* LiMnVO4 (Cmcm): GW (G0W0@r2SCAN) calculated bandgap energy 3.34 eV
* cubic La4NiZn (F-43m): DFT (r2SCAN) number of electrons outside the atoms per formula unit 0.02
* monoclinic SbS2 (C2/m): r2SCAN+rVV10 mh* (DOS) 0.91 m_0, 300 K effective density of valence-band states NV 2.2e+19 per cm³, E(VB) − E(VB−1) 0.07 eV
* Tl3Mn2CrF9 (C2/m): r2SCAN+U energy separation to the next valence band of the same spin 1.00 eV